{"formula": "alpha-Al2O3", "sg": "R-3c", "case": "C on Al's site next to interstitial O, charge 0, spin 1/2, about C1 symmetry, nucleus: Al with 6 O at 1.82 to 2.05 Å, 1.82 Å from the atom with the most spin", "xc": "r2SCAN on HSE06 geometries", "remark": "this charge is never the stable one; the isotropic part lacks core polarization", "isotropic ²⁷Al hyperfine coupling a [MHz]": -15.4, "axial ²⁷Al hyperfine coupling b (A∥ = a + 2b) [MHz]": 0.81}